interstitial O near the a-HfO₂/a-InGaZnO₄ interface, interface 1, depth 3.9 Å into a-HfO₂, CN(Hf) = 3 and CN(O) = 1 for charge +2, CN(Hf) = 3 for charge -2 by r²SCAN (remark: one site in one model; includes a wider rearrangement of the stack; the defect moves or rebonds away from this site; not converged with the cell's size; its depth differs with its charge; the same calculation in HSE06 missed its lab check) → U_eff = E(q+1) + E(q−1) − 2E(q) at q = -1 -1.25 eV